Calculated properties

Sc4Pd3Zn2 in C2/m | DFT (r2SCAN) | reflectance at 450 nm 41 % | reflectance at 550 nm 43 % | reflectance at 633 nm 48 % | reflectance at 650 nm 48 %
MgInGa6 in Pmm2 | DFT (r2SCAN) | wavelength at the reflectance minimum 490 nm | dip reflectance 79 %
CaLa2Mn3O9 in P-3c1 | r2SCAN+U | bulk elastic modulus 181 GPa
C18H12CuN2O2 in P2_1/c | r2SCAN+rVV10 | nitrogen site moment 0.05 μB | copper site moment 0.65 μB | oxygen site moment 0.07 μB
BaSr4Zn in P4/mmm | DFT (r2SCAN) | volume per atom 48 A^3/atom
Na3IBr2 in Immm | r2SCAN+rVV10 | unsigned quadrupole coupling constant (QCC) of Br 7.59 MHz | Br NQR frequency ν_NQR (highest line) 3.97 MHz
FrAcMnSe3 in Cmcm | r2SCAN+rVV10 | net magnetization 0.0 μB/atom
BaAlSi5O2N7 in P1 | r2SCAN shifted to the HSE06 gap | refractive index at 589 nm at 34° to the c axis 1.91 | refractive index at 589 nm at 56° to the c axis 1.92 | index of refraction at 28° to the a-axis for a wavelength of 589 nm 1.94